Simulation summary

Calculations on NiTi7Si8 [Cm] (-4.5% biaxial strain in the (001) plane) with DFT-PBE yield an E(ε) − E(0) of 44.70 meV atom⁻¹ and an avg. in-plane stress (+ = tension) of -10.95 GPa. With PET-MAD-S 1.6 (machine-learned potential), we obtain for Cu2InGaSe4 [I-4] (+2% biaxial strain in the (001) plane, other dimensions held) an E(ε) − E(0) of 7.230 meV atom⁻¹ and an avg. in-plane stress (+ = tension) of 2.387 GPa. Calculations on Sn2Zn3Cu [Pmm2] (+1.5% biaxial strain in the (100) plane) with DFT (LDA) (remark: doubtful) yield an E(ε) − E(0) of 4.423 meV atom⁻¹. Calculations on MgCaTe2 [P3m1] (+3.6% biaxial strain in the (0001) plane) with DFT-PBEsol yield an E(ε) − E(0) of 7.372 meV atom⁻¹ and an avg. in-plane stress (+ = tension) of 0.667 GPa. With DFT-PBE, we obtain for CrFeO3 [R3c] (+2% biaxial strain in the (0001) plane, other dimensions held) (remark: doubtful) an E(ε) − E(0) of 10.69 meV atom⁻¹. Calculations on Ni4CeSi [Cmmm] (+1.5% biaxial strain in the (001) plane) with SevenNet-l3i5 (machine-learned potential) yield an E(ε) − E(0) of 4.054 meV atom⁻¹ and an avg. in-plane stress (+ = tension) of 3.053 GPa. With Tersoff (force field), we obtain for a 2D sheet of BN (+2% biaxial strain in its plane) an E(ε) − E(0) of 23.18 meV atom⁻¹ and a mean in-plane 2D stress (positive = tensile) of 6.554 N/m. Calculations on chalcopyrite MgSiN2 [I-42d] (+1.6% uniaxial strain along [001], other dimensions held) with DFT (r2SCAN) yield an E(ε) − E(0) of 1.791 meV atom⁻¹ and a uniaxial tensile stress (negative in compression) of 3.395 GPa. Calculations on alpha-quartz SiO2 [P3121] (+1% biaxial strain in the (0001) plane) with rev-vdW-DF2 yield an E(ε) − E(0) of 0.744 meV atom⁻¹ and an avg. in-plane stress (+ = tension) of 0.942 GPa. With rVV10, we obtain for Ge2As2Te5 [P-3m1] (+2.4% biaxial strain in the (0001) plane, other dimensions held) an E(ε) − E(0) of 10.76 meV atom⁻¹ and an avg. in-plane stress (+ = tension) of 2.339 GPa. Calculations on GeSi2O6 [C222] (-1.5% biaxial strain in the (001) plane) with rigid-ion Morse (force field) yield an E(ε) − E(0) of 2.771 meV atom⁻¹ and an avg. in-plane stress (+ = tension) of -2.003 GPa. Calculations on a 2D sheet of HfSSe (+2.4% biaxial strain in its plane) with rSCAN yield an E(ε) − E(0) of 11.79 meV atom⁻¹ and a mean in-plane 2D stress (positive = tensile) of 2.123 N/m.